Simulation summary

Formula  Symmetry  Method  Result
Hf2AlGe3  Amm2  DFT-r2SCAN  volume 18 Å³/atom
monoclinic C$_{17}$H$_{16}$ClCuN$_{3}$O$_{2}$  P2$_{1}$, no. 4  DFT-HSE06  calculated least direct gap 2.94 eV